crystal & case & theory & remark & result \\
\hline
wurtzite GaN co-doped with Mg (8.33% of cation sites) and Hf (8.33% of cation sites) & (0001) film at 0% biaxial strain, one quasi-random Ga40Mg4Hf4N48 cell, single domain & r2SCAN+rVV10 & this method missed its lab check & piezoelectric charge constant d33,f of a clamped film, perpendicular to the film plane 3.86 pm/V \\
polar orthorhombic (Pca21) HfO2 with Si on 6.25% of the cation sites & stress-free, one quasi-random Hf30Si2O64 cell, single domain, axis 1 the long one and 3 along the polarization as counted from fluorite & HSE06 & not checked against measurements & thin-film piezoelectric coefficient d33,f along c, substrate-clamped -6.91 pm/V \\
Gd-substituted wurtzite GaN (8.33% cation-site substitution) & (0001) film at -1% biaxial strain, one quasi-random Ga44Gd4N48 cell, single domain & LDA & the same calculation in r2SCAN+rVV10 missed its lab check & piezoelectric charge constant d33,f of a clamped film, perpendicular to the film plane 2.59 pm/V \\
calcium-doped Hf0.5Zr0.5O2 in the polar Pca2_1 phase, Ca on 3.12% of cation sites with compensating V_O on 1.56% of O sites & (001) film at 0% biaxial strain, one quasi-random Zr16Hf15CaO63 cell, single domain, axis 1 the long one and 3 along the polarization as counted from fluorite & r²SCAN & not checked against measurements & piezoelectric charge constant d33,f of a clamped film, perpendicular to the film plane -3.14 pm/V \\